Simulation summary

1. InAlPSb (Pmmm), on the lattice of InGaPSb: hybrid DFT (HSE06) calculated electronic band gap 0.00 eV